r2SCAN with semicore states run on glassy Ga2O3, Ga atom (bonded to 5 O at 1.88 to 2.01 Å) (the highest in coupling of 3 such), defect-free, melt-quenched sample 3 (remark: such values missed their lab check; a learned potential made the glass) finished: quadrupole coupling C_Q of ⁷¹Ga = 20.0 MHz
LAK on r2SCAN geometries run on InGaZnO4 quenched into the amorphous state at 270 K ps⁻¹, Ga atom (bonded to 5 O; 3.87 Å from the defect) at interstitial H (charge +1; as a hydroxyl; nearest metals Ga at 2.3 Å, Zn at 2.5 Å, Zn at 2.7 Å, In at 2.8 Å and In at 3.5 Å) (remark: such values missed their lab check; a learned potential made the glass; includes a lasting rearrangement of the glass) finished: quadrupole coupling C_Q of ⁷¹Ga = -13.3 MHz
HSE06 on r2SCAN geometries run on amorphous oxide with a metal composition of In:Ga:Zn = 4:1:1, Ga atom (bonded to 4 O; to 5 O without the defect; 1.70 Å from the defect) at an O vacancy (charge 0; the missing O was bonded to 2 In and 2 Ga; nearest metals Ga at 1.5 Å, Ga at 1.7 Å, In at 2.3 Å, In at 2.4 Å and Ga at 3.4 Å) (remark: such values missed their lab check; a learned potential made the glass; the structure isn't a minimum in HSE06) finished: quadrupole coupling C_Q of ⁷¹Ga = 15.5 MHz
r²SCAN run on amorphous oxide with a metal composition of In:Ga:Zn = 2:1:2, Ga atom (bonded to 5 O; 2.52 Å from the defect) at interstitial H (charge +1; as a hydroxyl; nearest metals Zn at 2.4 Å, In at 2.5 Å, Ga at 2.5 Å, Ga at 2.5 Å and Zn at 2.6 Å) (remark: such values missed their lab check; a learned potential made the glass) finished: quadrupole coupling C_Q of ⁷¹Ga = 11.6 MHz, field-gradient asymmetry η = 0.83